{"compound": "wurtzite AlN", "space_group": "P63mc", "system": "Hf on Al's site next to Li on Al's site, charge 0, spin 1/2, about C1 symmetry, nucleus: Li with 4 N at 1.92 to 2.26 Å, part of the defect, 2.26 Å from the atom with the most spin", "method": "HSE", "smallest-magnitude principal value of the ⁷Li hyperfine tensor [MHz]": 4.50, "intermediate-magnitude principal value of the ⁷Li hyperfine tensor [MHz]": -5.82, "largest-magnitude principal component of the ⁷Li HFC tensor [MHz]": -5.85}